Q: What does DFT (r2SCAN) give for Pt5Cu (Amm2)?
A: The E$_f$ is 0.0 eV/atom.

Task: estimate the PET-MAD-S 1.6 (machine-learned potential) result for AuBGeS$_4$ (I$\bar{4}$) (lattice fixed to that of AgBGeS$_4$).
Answer: VRH shear modulus G 22.36 GPa, Hill-averaged Young's modulus 60.08 GPa, single-crystal elastic constant C11 96.30 GPa, single-crystal elastic constant C12 45.57 GPa, single-crystal elastic constant C13 52.97 GPa and single-crystal elastic constant C33 81.20 GPa

Q: What does r2SCAN+SOC give for Zr4Mo4SiGe3 (Pm)?
A: The electronic DOS in a window of about ±0.4 eV centered on the Fermi energy is 0.437 states/eV per atom.

Q: What does DFT (r2SCAN) give for MoPd$_8$ (I4/mmm) ((001) biaxial strain, ε = +1.5%) (remark: doubtful: the average over energy may be far from the value at the Fermi level itself, and can even change the other way)?
A: The electronic DOS in a window of about ±0.2 eV centered on the Fermi energy is 0.812 states/eV per atom.